Formula  Symmetry  System  Theory  Remark  Vertical distance of oxygen above the slab's uppermost atom [Å]  Shortest O–Si adsorbate–substrate distance [Å]  Shortest O–Co adsorbate–substrate distance [Å]
CoSi  #198  freestanding 1.75 nm (100) film, 32 atomic layers, both faces Co/Si-terminated and cut 0.87 Å above the next Co/Si layer, with 5.2 O atoms/nm² adsorbed in an ordered layer on the top face  DFT-r2SCAN  magnetic here, unlike the bulk, perhaps spuriously  0.99  1.72  1.96